monoclinic HfO2 in P21/c, Ca on Hf's site next to N on O's site, charge 0, spin 1/2, on the O site with 3 Hf at a mean 2.08 Å, about C1 symmetry, nucleus: N with 1 O at 1.37 Å, 2 Hf at 2.28 to 2.40 Å and 1 Ca at 2.43 Å, part of the defect and with the most spin by DFT-HSE06 -> net p spin on the atom (in its PAW sphere) 0.476 electrons
gas-phase ligand exchange Cu(dmap)2 + SiH3N(CH3)2 → Cu(N(CH3)2)(dmap) + SiH3OCH(CH2N(CH3)2)(CH3), dmap: 1-dimethylamino-2-propoxide by ωB97X-D3(BJ) -> Cu-N distance (new bond in the first product) 1.81 Å, Cu-N Mayer bond order (new bond in the first product) 1.04, Hirshfeld charge on the Cu in the first product 0.49 e, Si-O distance (new bond in the second product) 1.66 Å, Si-O Mayer bond order (new bond in the second product) 1.21, Hirshfeld charge on the Si in the second product 0.32 e
Al(CH3)3(ads) → Al(CH3)2(ads) + CH3(ads) on Cl-covered Mo(321), initial Cl coverage 7.2 atoms nm⁻², surface cell area 1.11 nm² by rev-vdW-DF2 (remark: this method missed its lab check on clean surfaces' barriers; an adsorbed state may be short-lived; the layer rearranges into a higher form than its reference, and a lower one may exist) -> activation barrier from the adsorbed reactant 0.09 eV
perovskite-type CaTiO3 in which cerium replaces 1 of the titanium atoms in 8 formula units, zero-stress equilibrium, P1 structure, pseudocubic a ≤ b ≤ c by r2SCAN+rVV10 (remark: not checked against measurements) -> lattice constant a 3.858 Å, lattice constant b 3.863 Å, lattice constant c 3.885 Å, volume per formula unit 57.87 Å³, mean bond angle at the anions that join octahedra 150.5 degrees, largest deviation of a cell angle from 90° 1.2 degrees
first transition state for cleavage of the Ge–O bond in the GeO2 cluster model Ge(OH)3-OGe(OH)3 by OH⁻ in aqueous solution, no further explicit waters, etchant at 1 mol/L, associative path; at this point: Ge-O forms and H transfer by ωB97M-V/SMD//B3LYP-D4 -> Ge-O Wiberg bond order (bond to the leaving group) 0.71, intrinsic atomic orbital charge on the central Ge 1.72 e, intrinsic atomic orbital charge on the leaving O -0.97 e, Ge-O Wiberg bond order (forming bond) 0.33
As on Ga's site near the interface of HfO2 on GaAs(110), 4.9 Å into the GaAs from interface 2, the lower (110) face of GaAs against HfO2, at a site bonded to 4 As by DFT-HSE06 (remark: one site in one model; shallow levels aren't counted) -> stable charge with the Fermi level at the VBM of GaAs 2 e, stable charge with the Fermi level at the CBM of GaAs -2 e
clean p(2×2)-reconstructed Si(100) surface with asymmetric (buckled) dimers after uptake of 13.5 S atoms/nm², removal of one surface atom as Si(g), 1.18 nm² surface cell by r2SCAN+rVV10 (remark: not checked against measurements; a rebuilt layer, which a real surface needn't reach; an upper bound) -> removal energy (at the easiest site found, with any ligands taken from the surface) 7.67 eV
NiCl2 (10-14) surface, ligand transfer Cl* + SiI(CH3)3 → I* + SiCl(CH3)3, which hands I to a top Ni atom (originally bonded to 5 Cl), 1.44 nm² surface cell by r2SCAN+rVV10 (remark: this method missed its lab check on barriers) -> activation barrier (from the adsorbed state) 1.07 eV, transition-state energy (relative to the separated reactants) 0.30 eV, reverse barrier (from the adsorbed products) 0.48 eV
F adsorbed on clean GaAs(110), coverage 3.0 nm⁻², reaction HF(g) → F(surface) + 1/2 H2(g), 1.35 nm² surface cell by r2SCAN+rVV10 (remark: this method missed its lab check on metals; a rebuilt layer, which a real surface needn't reach) -> mean reaction energy (from zero up to this coverage) -0.83 eV
NbC in Fm-3m, No. 225, Ag dissolved, chemical-potential range limited by precipitation of the pure elements or by vacancies forming spontaneously, without other compounds as competing phases by optB86b-vdW on r2SCAN geometries (remark: the same calculation in r2SCAN missed its lab check; this route is in doubt) -> equilibrium activation energy of diffusion by Nb vacancies, from its most stable site (Nb-rich) 6.96 eV, equilibrium activation energy of diffusion by C vacancies, from its most stable site (Nb-rich) 3.09 eV, equilibrium activation energy of diffusion by Nb vacancies, from its most stable site (C-rich) 6.69 eV, equilibrium activation energy of diffusion by C vacancies, from its most stable site (C-rich) 3.32 eV
reaction Al(CH3)3* → Al(CH3)2* + CH3* on Al-terminated γ-TiAl(110) precovered with 4.4 N(CH3)2 per nm², surface cell area 1.37 nm² by rev-vdW-DF2 (remark: this method missed its lab check on clean surfaces' barriers; an adsorbed state may be short-lived; it may split as it lands; the saddle has no imaginary mode on a rigid slab; the layer rearranges into a higher form than its reference, and a lower one may exist) -> activation barrier from the adsorbed reactant 1.42 eV
gaseous TaMe5, name: pentamethyltantalum by binary-encounter-Bethe (BEB) theory on G0W0 levels//ωB97X-D3(BJ) (remark: not checked against measurements) -> electron-impact ionization rate coefficient (Maxwellian electrons, kT = 2 eV) 7.3e-16 m³/s, electron-impact ionization rate coefficient (Maxwellian electrons, kT = 3 eV) 5.7e-15 m³/s, electron-impact ionization rate coefficient (Maxwellian electrons, kT = 5 eV) 3.5e-14 m³/s, electron-impact ionization rate coefficient (Maxwellian electrons, kT = 10 eV) 1.7e-13 m³/s
uncovered (111) face of aluminum, gain peak (mostly the antisymmetric C-H stretch of CH3 bonded to N; the 4th highest in wavenumber of 5 such) in the infrared difference spectrum (after less before, reacting groups only, field normal to the surface, 20 cm-1 line width) of the step Hf(NMe2)4 → Hf(NMe2)3* + NMe2*, cell area 1.1 nm² by r2SCAN+rVV10 (remark: not checked against measurements; the product may have lower forms) -> infrared intensity gained (per cell, as that of one line of the same height) 34 km/mol
amorphous InGaZnO4 surface model (OH coverage = 6.9 nm⁻²), band of the bend of OH bonded to Hf and In (the higher in wavenumber of 2 such; one mode per cell) at the reacting site after the step O-HfCl3* + H2O → O-HfCl2(OH)* + HCl (earlier: HfCl4 binds at O-H and loses Cl as HCl), cell area 1.2 nm² by r2SCAN+rVV10 (remark: such values missed their lab check in r2SCAN+rVV10; one small patch, and a learned potential made the glass; other bonds also changed, which the equation doesn't show; the product may have lower forms) -> harmonic wavenumber 885 cm-1, harmonic wavenumber with D in place of H 671 cm-1
uncovered (110) face of copper, O atom (in OH; bonded to H, and to 2 Cu of the surface) of the adsorbed product of the step H2O → OH* + H* (H2O dissociates at a bond to H), at a coverage of 0.93/nm² by r2SCAN+rVV10 (remark: the product may have lower forms) -> bond length O-H 0.97 Å, bond length O-Cu (to the surface) 1.92 Å, height above the adsorbate-free surface's top heavy atom 1.5 Å
SiF3-N(SiH3)2 + HF reaction in water (Si–N bond breaking, silicon nitride cluster model), 4 additional explicit water molecules, 1 M etchant, associative mechanism by LC-ωPBE-D3(BJ)/SMD//B3LYP-D4 (remark: this method missed its lab check; the change with temperature is unreliable; rough, as its top isn't a saddle; ωB97M-V's Si-N barriers are far below those from measured etch rates) -> log10 of the Eyring rate per bond in s⁻¹ (80 °C, 1 mol/L of etchant) 6.1